DFT results

With RPBE, we obtain for HfGeN$_{2}$ [No. 123] a formation energy from the elements of -0.33 eV/atom. With DFT (PBEsol), we obtain for Sb$_{2}$Ga$_{3}$N$_{5}$ [No. 160] (remark: doubtful) a formation energy from the elements of 0.01 eV/atom.